Task: estimate the r2SCAN+rVV10 result for an Y-on-Zr substitution (YZr) in ordered Zr0.5Ti0.5Te2 in P2/m, monoclinic (site fraction 1/4).
Answer: unit-cell edge length a 6.615 Å, lattice parameter b 3.933 Å, lattice constant c 6.828 Å, average distance from the dopant site to its 6 nearest neighbors 3.000 Å and volume change per atom 1.811 %

Task: estimate the r2SCAN+rVV10 result for a Cr-on-Pb substitution (CrPb) in alpha-PbO in P4/nmm, tetragonal (site fraction 1/16).
Answer: unit-cell edge length a 3.972 Å, lattice constant c 4.972 Å, average distance from the dopant site to its 4 nearest neighbors 1.979 Å and volume change per atom -1.111 %

Task: estimate the PBEsol result for Ta2Pd4Hg3 in C2/m, monoclinic.
Answer: unit-cell edge length a 8.891 Å, lattice parameter b 3.996 Å, lattice constant c 8.857 Å, crystal density 15.32 g cm⁻³, mean nearest-neighbor separation 2.783 Å and conventional-cell β 106.9 degrees

Q: What does r²SCAN give for B substituting for Ge in Tl2GeSe3 in P-1 (1 in 6)?
A: The unit-cell edge length a is 6.890 Å, the lattice parameter b is 6.961 Å, the lattice constant c is 8.782 Å, the average distance from the dopant site to its 4 nearest neighbors is 2.091 Å and the volume change per atom is -3.365 %.

Q: What does r²SCAN give for Ag3SnSe4 in I-42m?
A: The unit-cell edge length a is 5.994 Å and the lattice constant c is 12.11 Å.

Task: estimate the PBEsol result for ordered Sn0.5Ge3.5C in I-4m2, tetragonal.
Answer: unit-cell edge length a 3.707 Å, lattice constant c 27.62 Å, crystal density 5.697 g cm⁻³, mean nearest-neighbor separation 2.246 Å and minimum distance between any two atoms 2.110 Å

Task: estimate the r²SCAN result for a Ga-on-Cd substitution (GaCd) in Cu2CdSiS4 in Pmn2_1, orthorhombic (site fraction 1/4).
Answer: unit-cell edge length a 7.678 Å, lattice parameter b 6.397 Å, lattice constant c 6.208 Å, average distance from the dopant site to its 4 nearest neighbors 2.517 Å and volume change per atom -0.295 %

Q: What does r2SCAN+rVV10 give for Ge2Sb4Se3Te5 in Cm, monoclinic?
A: The unit-cell edge length a is 7.194 Å, the lattice parameter b is 4.150 Å and the lattice constant c is 27.43 Å.

Q: What does r²SCAN give for InAlPSb in Cc, monoclinic?
A: The unit-cell edge length a is 8.535 Å, the lattice parameter b is 8.527 Å and the lattice constant c is 7.275 Å.

Task: estimate the HSE06 result for a Bi-on-Te substitution (BiTe) (site 1 of 2) in CsRbAg2ZrTe4 in P2, monoclinic (site fraction 1/16).
Answer: unit-cell edge length a 6.634 Å, lattice parameter b 6.625 Å, lattice constant c 8.256 Å, average distance from the dopant site to its 3 nearest neighbors 2.887 Å and volume change per atom 0.178 %

Task: estimate the r²SCAN result for BaY2S3 in C2/m, monoclinic.
Answer: unit-cell edge length a 6.989 Å, lattice parameter b 4.030 Å, lattice constant c 10.30 Å, crystal density 4.709 g cm⁻³, mean nearest-neighbor separation 2.840 Å and avg. distance from S to its 6 NNs 2.900 Å

Q: What does r²SCAN give for Mn substituting for Si (next to 2 Si and 6 Zr) in ZrSi2 in Cmcm (1 in 36)?
A: The unit-cell edge length a is 3.702 Å, the lattice parameter b is 14.77 Å, the lattice constant c is 3.681 Å, the average distance from the dopant site to its 8 nearest neighbors is 2.737 Å and the volume change per atom is 0.139 %.

Q: What does r²SCAN give for a Co-on-Cu substitution (CoCu) (site 2 of 2) in Y2Cu2Te in P-6m2, hexagonal (site fraction 1/12)?
A: The unit-cell edge length a is 4.116 Å, the lattice constant c is 7.861 Å, the average distance from the dopant site to its 3 nearest neighbors is 2.367 Å and the volume change per atom is -0.433 %.

Task: estimate the r²SCAN result for Co2Ni2Cu3 in R-3m, rhombohedral.
Answer: unit-cell edge length a 2.482 Å, lattice constant c 43.35 Å, crystal density 9.173 g cm⁻³, mean nearest-neighbor separation 2.475 Å and minimum distance between any two atoms 2.470 Å

Task: estimate the r²SCAN result for a K-on-Sr substitution (KSr) in SrPt3P in C2/m, monoclinic (site fraction 1/6).
Answer: unit-cell edge length a 8.293 Å, lattice parameter b 8.280 Å and lattice constant c 5.385 Å

Q: What does r²SCAN give for a Ru-on-Co substitution (RuCo) (next to 9 Co, 1 Fe and 2 Ni) in FeCo7Ni2 in P-1, triclinic (site fraction 1/21)?
A: The unit-cell edge length a is 4.316 Å, the lattice parameter b is 4.334 Å, the lattice constant c is 6.574 Å, the average distance from the dopant site to its 12 nearest neighbors is 2.538 Å and the volume change per atom is 1.396 %.